FeCoNi4 (Pmm2) by MEAM (force field) → Voigt–Reuss–Hill shear modulus 86.88 GPa, Hill Young's modulus EH 226.3 GPa, VRH Poisson's ratio 0.302, longitudinal acoustic velocity (polycrystalline average) 5.949 km/s, polycrystalline shear wave velocity 3.168 km/s, θD from the mean sound velocity 471.3 K
NiAlGe(110) slab (F-43m), slab thickness = 5.9 Å by SG4 → density of states within about 0.2 eV of the Fermi energy 0.418 states/eV per atom
Y2Sc4InN7 (R-3m) by HSE06 → theoretical widest gap in the density of states around EF 1.288 eV, theoretical energy gap between occupied and unoccupied states 1.288 eV
Sc3RhCo2Ge3 (Amm2) by PET-OMat-S (machine-learned potential) → bulk elastic modulus 133 GPa
Ba2HfS2Se2(100) slab (I4/mmm), slab thickness = 12.3 Å by r2SCAN → IP 4.5 eV
Cs2IBr3F2 (I4mm) by HSE06 → D_calc 3.824 g/cc, mean distance to the closest neighbouring atom 2.514 Å, unit-cell edge length a 6.153 Å, c-axis lattice parameter 15.38 Å, mean separation ⟨d⟩ between iodine and its 2 closest neighbors 2.417 Å, mean separation ⟨d⟩ between bromine and its 2 closest neighbors 2.581 Å
Sr3PdCu (P21/m) by LDA (remark: doubtful: it includes the strain energy of another functional's geometry) → enthalpy of formation -0.2 eV atom⁻¹
Hg4SeTe2S (P1) by SevenNet-l3i5+D3(BJ) (machine-learned potential) → average volume per atom 31 Å^3/atom